r²SCAN run on ZnZr4C2 in Cmcm finished: ρ_calc = 6.56 g/cm3, energy relative to competing phases = 33 meV per atom, cohesive energy = 6.33 eV/atom, total density of states (TDOS) at E_F = 0.46 per eV per atom
r2SCAN+rVV10 run on Mg2La in P-62m, (0001) facet finished: E_surf = 0.9 J/m^2
r²SCAN run on Sc4Se3S in P-3m1 finished: V/N = 20 A^3/atom
r²SCAN run on GdFe4B in P6/mmm finished: K_0 = 146 GPa
HSE06 run on PbSb2O6-type calcium metaantimonate finished: HSE06 Fermi surface complexity factor for electrons = 1, smallest principal electron effective mass (HSE06) = 0.37 m₀, m_e* (HSE06, heaviest direction) = 0.55 m₀, assured N_v*K* for electrons (HSE06) = 1, assured electron density-of-states effective mass (HSE06) = 0.41 m₀, smallest HSE06 direct gap between the first and second conduction bands near the band edge (up to 5 eV) = 3.19 eV
r²SCAN run on AlGa12Y4 in Im-3m finished: E_f = -0.5 eV/atom
r2SCAN+rVV10 run on Bi3Rb2 in Fmmm finished: K_0 = 15 GPa
RPBE run on CuTiSi in Pnma, (210) facet finished: E_ads of CO (RPBE) = -1.00 eV
r2SCAN+rVV10 run on CoCaOS in P63mc, (11-21) facet (remark: may be polar) finished: E_surf = 1.2 J/m^2
r²SCAN run on cadmium orthogermanate in R-3, (21-31) facet finished: E_surf = 0.8 J/m^2
r2SCAN+rVV10 run on Gd2W4O15 in P21/c finished: E_f = -2.7 eV/atom
HSE06 run on Ga3RuN20O56 in C2 finished: calculated band-gap energy = 2.3 eV
the study of doping limits (r2SCAN, against HSE06's band edges) run on silver titanate in C2/c finished: n-type doping limit below the CBM = 1.09 eV, p-type pinning energy relative to the VBM = 0.92 eV, lesser of the p-type doping limit above E_V and the n-type doping limit below E_C = 0.92 eV
r²SCAN run on Ir2Y2Si in C2/c, carbon in an interstitial position finished: E_bind (single C interstitial) = -0.94 eV, effective volume of one added carbon atom = 7.2 Å3, M_tot(host cell + one C atom) − M_tot(host cell) = 0.00 μ_B
HSE06 run on TiCdLi2O4 in I-42m finished: V/N = 12 A^3/atom
r2SCAN+rVV10 run on Au3AlN20O56 in P-1, (1-20) facet finished: E_surf = 0.2 J/m^2
RPBE run on CrW8 in R-3, (2-1-13) facet finished: E_ad of C using RPBE = 0.70 eV, E_ad of O using RPBE = -1.63 eV, RPBE adsorption energy of C relative to that of O = 2.33 eV
r²SCAN run on CrB-type YGe in Cmcm, (010) surface finished: non-dissociative N2 adsorption energy with the r2SCAN functional = -0.84 eV
r2SCAN, Reuss's bound at 300 K run on RuMgLaSrO6 in Pc finished: r2SCAN Reuss-averaged bulk modulus at room temperature = 142.0 GPa
r²SCAN run on Sc5La3O12 in Ia-3d, (100) facet (remark: may be polar) finished: E_surf = 1.5 J/m^2
r²SCAN run on SrGeTeO6 in P312 finished: ρ_calc = 5.25 g/cm3, energy relative to competing phases = -62 meV per atom, cohesive energy = 4.74 eV/atom
r²SCAN run on AuCa3N in Pnma, (100) facet finished: work function φ = 2.7 eV
r²SCAN run on VMn2Ge in Fm-3m, (110) facet finished: E_surf = 1.5 J/m^2
r2SCAN+rVV10 run on CdBa2Te3 in Pnma finished: shear modulus μ = 17 GPa, Young's modulus of elasticity = 45 GPa
RPBE run on Cu3Se2 in P-421m, (001) facet finished: E_ad of H using RPBE = 0.44 eV, E_ads of OH (RPBE) = 1.08 eV, DFT-RPBE adsorption energy of atomic hydrogen minus that of OH = -0.65 eV
r2SCAN+rVV10 run on Sc6BiSe4 in Cmcm finished: elongation of the crystal's equilibrium form = 1.24, equilibrium morphology flatness = 1.01, fractional area of the dominant set of symmetry-equivalent faces on the Wulff polyhedron = 51 %, weighted surface energy of the Wulff shape = 0.873 J/m^2, energy of formation of a 5 nm nanocrystal = -1.337 eV/atom, particle sphericity from the Wulff construction = 0.87
HSE06 run on A-lanthana finished: net spin moment = 0.0 μ_B/atom
r2SCAN+rVV10 run on HgCu2SiTe3S in Cm finished: ρ_calc = 6.33 g/cm3, energy relative to competing phases = 46 meV per atom, cohesive energy = 3.23 eV/atom
r²SCAN run on orthorhombic lanthanum scandate in Pnma, (001) facet finished: E_surf = 1.3 J/m^2
HSE06 run on Bi3InS6 in P21/m finished: calculated band-gap energy = 1.7 eV
r²SCAN run on Ga15CuSi16O48 in P31m, (10-10) facet finished: E_surf = 1.4 J/m^2
r2SCAN+U, at the ground state's structure run on Sr3(BO3)As in P63/mmc finished: estimated 5d level depth (E_C − E_5d) of divalent europium = 0.23 eV